DFT results

At the MACE-MPA-0 (machine-learned potential) level, Cu4Zn2Si2TeSe7 in P1 (close pair) (remark: doubtful: the cells may differ in a second way, such as a distortion that only some of them made, so their differences needn't come from the stated change) shows an interaction energy of the pair (negative for attraction) of 0.082 eV. At the HSE06 hybrid DFT level, the (11-20) surface of MgCd2SSe2 in P3m1 (3.9 Å film) shows a calculated smallest direct gap of 2.933 eV.